First-principles data

clean W(110) surface, surface W atom (bonded to 10 W, and to N and C of the adsorbate; 0.1 Å above the adsorbate-free surface's top heavy atom; one of 2 alike) beside intact adsorbed 1,3-dimethylimidazol-2-ylidene, adsorbed at a surface density of 0.88 × 10¹⁴ per cm² by r2SCAN+rVV10 -> W-W bond length (min) 2.73 angstrom, upper end of the W–W bond-length range 3.22 angstrom, surface–adsorbate W–N bond length 2.10 angstrom, surface–adsorbate W–C bond length 2.44 angstrom
the reaction CuCl* + SiH3* → Cu* + SiH3Cl* on Cu(111) by harmonic transition-state theory on optB88-vdW//rev-vdW-DF2 (remark: the same calculation in rev-vdW-DF2 missed its lab check on barriers; the saddle is only one stage's, and another may be higher; DFT didn't follow the whole path) -> lg(k_f/s⁻¹) at 200 °C, site-normalised, unit coverages 5.3, lg(k_f/s⁻¹) at 300 °C, site-normalised, unit coverages 6.4, lg(k_f/s⁻¹) at 400 °C, site-normalised, unit coverages 7.2, log₁₀(k_−1/s⁻¹), reverse step, per site with θ = 1 for each reacting adsorbate, T = 300 °C 12.2
ordered Hf0.5Zr0.5O2 (Pc, no. 7), copper-for-hafnium substitution, net magnetization 3 μB (q = +2), 4 μB (q = +1), metastable geometry for q = +1 by HISS (remark: the same atoms are lower as another defect; one charge is never the lowest (negative U); such values missed their lab check) -> 0 K emission peak width (FWHM) for capture of a CBM electron by the +2 charge state 0.57 eV
H2S on the (111) face of fluorinated bixbyite Y2O3 with 9.3 F/nm², coverage 0.52 per nm², reacted: split into SH (on Y) and H (on O), 1 S-H bond opened by rev-vdW-DF2//r2SCAN+rVV10 (remark: not checked against measurements; one of several forms of this termination; other products may be lower) -> reactive adsorption energy relative to the gas-phase molecule (negative = exothermic) -0.67 eV
4H-SiC, interstitial fluorine paired with interstitial oxygen, 4H polytype, charge 0, spin 1/2, about Cs symmetry, nucleus: Si with 4 C at 1.85 to 1.89 Å, 1.85 Å from the atom with the most spin, mean of 2 alike by DD-PBE0 on HSE06 geometries (remark: this charge is never the stable one; the isotropic part lacks core polarization) -> ²⁹Si a_iso 8.22 MHz, anisotropic HF interaction constant b for ²⁹Si (defined by A∥ = a + 2b) -1.04 MHz
gas-phase dissociative electron attachment e⁻ + AlH2(NEtMe) → AlH2 + NEtMe⁻ by ωB97M-V//ωB97X-D3(BJ) (remark: not checked against measurements) -> 0 K thermochemical threshold energy 3.51 eV
bcc W(110) / 1 atomic plane of bcc Ta(110) / bcc W(110) junction, stack given from the bottom up, maximum strain 2.7%, parallel close-packed rows by LAK + Landauer transport (remark: the same calculation in r2SCAN missed its lab check on sharp joins of pure metals; an idealized interface) -> AR 1.07 fΩ m², average probability of electron reflection 43.2 %, Landauer conductance per unit area 0.4033 ×10¹⁵ S/m²
bare α-Al2O3(0001), C atom (bonded to H and 2 C) of intact adsorbed acetylacetone (enol), coverage 0.73 per nm² by r2SCAN+rVV10 (remark: at best metastable, as a reacted form is lower) -> C–H bond length 1.08 angstrom, C-C bond length (min) 1.37 angstrom, upper end of the C–C bond-length range 1.42 angstrom, height along the surface normal, measured from the adsorbate-free slab's topmost heavy atom 3.1 angstrom
α-cristobalite SiO2(101) with 4.9 single silanols per nm², surface O atom (bonded to Si, and to Al of the adsorbate; 0.3 Å below the adsorbate-free surface's top heavy atom) beside the adsorbed product of the step O-AlMe(OiPr)* + O3 → O-Al(OiPr)(OOOMe)* (earlier: AlMe2(OiPr) monomer binds at O-H and loses Me as CH4), coverage 0.61 per nm² by r2SCAN ΔSCF on r2SCAN+rVV10 geometries (remark: its lab check passed, but had no case like this; the product may have lower forms) -> O 1s XPS peak position on a binding-energy scale zeroed at the adsorbate-free surface's vacuum level and calibrated with one measured line 537.15 eV, O 1s BE shift from the substrate signal -0.83 eV, O 1s core-level shift excluding final-state screening, relative to the same line of the substrate -0.77 eV, final-state component of the O 1s CLS (referenced to the substrate line) -0.06 eV
freestanding (101)-oriented HfO2 thin film 3 cation layers thick, cut from the ferroelectric orthorhombic Pca2_1 phase, c as the polar axis, unpassivated, surface polarity assigned as cleaved by HSE06 on r2SCAN+rVV10 geometries (remark: not checked against measurements; the film left that phase as it relaxed, and what it became depends on the search; the k-mesh can miss a band edge) -> IP of the P+ surface 7.86 eV, ionization energy (IE) at the face with negative polarization charge 7.85 eV, EA (positive polar face) 2.89 eV, depth of the conduction band minimum below the vacuum level of the negative polar face 2.88 eV, calculated E_gap (counting any surface states) 4.97 eV
bare Pt(111), C atom (in C8H10O2Ru; bonded to 2 H, C and Ru; one of 2 alike) of the adsorbed product of the step Ru(dmbd)(CO)3 → Ru(dmbd)(CO)2* + CO* (dmbd = 2,3-dimethylbutadiene), coverage 0.94 per nm² by PBEsol ΔSCF on r2SCAN+rVV10 geometries (remark: its lab check passed, but had no case like this; the program warned about the relaxation's electronic state; the product may have lower forms) -> C 1s core-level binding energy (CLBE, Fermi-level reference, aligned to one measured peak) 283.41 eV
dissociation of adsorbed CH3CHO into CH3CO* and H* on Al-terminated RuAl(100) by optB88-vdW//rev-vdW-DF2 (remark: not checked against measurements) -> surface reaction energy ΔE, each adsorbate in its own cell 0.36 eV